Formula  System  Method  Remark  Isotropic hyperfine interaction with the indium-115 nucleus [MHz]  A_min(¹¹⁵In) (hyperfine principal value of smallest magnitude) [MHz]  Principal ¹¹⁵In hyperfine coupling constant of intermediate magnitude [MHz]  Largest-magnitude eigenvalue of the In-115 hyperfine matrix [MHz]
underdense amorphous InGaZnO4 of density 5.53 g/cm³  In atom (neighbours O at 2.15, 2.15, 2.18, 2.22, 2.30 and 2.45 Å; H at 2.15 Å; nearest metal Zn at 2.93 Å; 2.15 Å from the defect) at interstitial H (charge 0; as H on metal; nearest metals Zn at 1.8 Å, In at 2.2 Å, In at 3.0 Å, Zn at 3.1 Å and Zn at 3.3 Å)  LAK on r2SCAN geometries  a learned potential made the glass; the structure isn't a minimum in HSE06; the isotropic part lacks core polarization; this form is never the stable one in HSE06  -143  -126  -149  -153